Calculated properties

Task: estimate the r²SCAN+D3(BJ)-ATM result for CuTl2PSe2 in I-4m2.
Answer: ΔHf -0.13 eV/atom

Task: estimate the WC result for AuLi2I in Fm-3m, cubic (remark: doubtful: it includes the strain energy of another functional's geometry).
Answer: ΔHf -0.59 eV/atom

Task: estimate the TM result for AlAgAu5 in P4/mmm, tetragonal (remark: doubtful: it includes the strain energy of another functional's geometry).
Answer: ΔHf -0.09 eV/atom

Q: What does SCAN give for ZrAuIn in F-43m?
A: The ΔHf is -0.83 eV/atom.

Task: estimate the DFT-PBEsol result for Bi2SnMg in I-42d, tetragonal.
Answer: ΔHf 0.03 eV/atom

Q: What does RPA@r²SCAN give for Sc2B in P-3m1, trigonal?
A: The ΔHf is -0.02 eV/atom.

Q: What does optB88-vdW give for Zn3HgSeTe3 in Pmm2, orthorhombic (remark: doubtful: it includes the strain energy of another functional's geometry)?
A: The ΔHf is -0.39 eV/atom.

Q: What does BEEF-vdW give for SnZnTi6 in Pm-3, cubic?
A: The ΔHf is -0.17 eV/atom.